Within r2SCAN and r2SCAN+rVV10, Al2GaBiS6 (C2/c) is found to have a maximum polar-mode LO frequency ωLO of 555 cm^-1.
aluminium sulphide (Cc) (at 600 K) was studied in r2SCAN, where its lattice heat conductivity equals 4.3 W/(m K), its phonon thermal conductivity of the isotopically pure crystal equals 4.3 W/(m K), its κ_lat (grain size 100 nm) equals 3.0 W/(m K), its lattice contribution to the thermal diffusivity equals 2.4 mm²/s, its volumetric heat capacity at constant volume equals 1.80 MJ/(m³ K) and its heat-capacity-weighted anharmonic phonon linewidth as a percentage of frequency equals 2.1.